WMoSe$_2$Te$_2$ (P3m1), S atom occupying a Se lattice site (site 1 of 4), 1-in-12 replacement by r2SCAN+rVV10 -> substitution energy E$_{sub}$ -0.44 eV
Ga3NAs2 (P3m1), Ge substituting for As (site 1 of 2), 1 in 8 by PET-OMat-S (machine-learned potential) -> substitution energy E$_{sub}$ 1.01 eV
olivine-type MgAl$_2$S$_4$, Ge atom occupying an Al lattice site (4-fold site), 1-in-8 replacement by r²SCAN (remark: doubtful: it includes the strain energy of another functional's geometry) -> substitution energy E$_{sub}$ 3.48 eV
PbRu3O8 (C2/m), Bi substituting for Ru (site 2 of 2), 1 in 6 by GGA-PBEsol (remark: doubtful) -> substitution energy E$_{sub}$ 1.74 eV
PbF$_2$ (R$\bar{3}$m), O atom occupying a F lattice site, biaxial ε$_∥$ = -3% on (111), doping level 1/16 by r2SCAN+rVV10 (remark: doubtful: it includes the strain energy of another functional's geometry) -> substitution energy E$_{sub}$ 3.68 eV
molybdenite (MoS$_2$) (P6$_3$/mmc), As atom occupying a S lattice site, biaxial ε$_∥$ = +1.5% on (0001), doping level 1/16 by vdW-DF-cx (remark: doubtful: it includes the strain energy of another functional's geometry) -> substitution energy E$_{sub}$ 1.96 eV
ZrTi$_2$PtSi$_4$ (Pm), Ge atom occupying a Si lattice site (site 1 of 4), 1-in-16 replacement by GGA-PBEsol -> substitution energy E$_{sub}$ 0.64 eV
ZrNbN$_2$ (P$\bar{6}$m2), S atom occupying a N lattice site, 1-in-18 replacement by MACE-MPA-0 (machine-learned potential) -> substitution energy E$_{sub}$ 2.22 eV
MoN (P6$_3$/mmc), vanadium atom occupying a Mo lattice site (site 2 of 2), 1-in-16 replacement by MACE-MPA-0 (machine-learned potential) -> substitution energy E$_{sub}$ -1.21 eV
RuCu$_3$Al$_8$ (C222), Zn atom occupying a Cu lattice site (site 2 of 3), 1-in-9 replacement by DFT-LDA -> substitution energy E$_{sub}$ 0.53 eV
MnZrO3 (R3c), Ga substituting for Mn, 1 in 8 by GGA-PBE -> substitution energy E$_{sub}$ 1.40 eV
BiSbSeTe$_2$ (R3m), Ge atom occupying a Sb lattice site, 1-in-7 replacement by rev-vdW-DF2 (remark: doubtful) -> substitution energy E$_{sub}$ 0.45 eV
Si5C2Ge3 (Cm), Ga substituting for Si (site 3 of 5), 1 in 15 by PET-OMAD-S (machine-learned potential) -> substitution energy E$_{sub}$ 0.20 eV
WMoSTe3 (P3m1), V substituting for Mo, 1 in 4 by DFT-LDA (remark: doubtful: it includes the strain energy of another functional's geometry) -> substitution energy E$_{sub}$ 0.16 eV
HfTiO$_4$ (Cm), Pd atom occupying a Ti lattice site (6-fold site), 1-in-8 replacement by GGA-PBE -> substitution energy E$_{sub}$ 9.07 eV
Co$_9$S$_8$ (Fm$\bar{3}$m), Mn atom occupying a Co lattice site (6-fold site), 1-in-18 replacement by r²SCAN -> substitution energy E$_{sub}$ 0.33 eV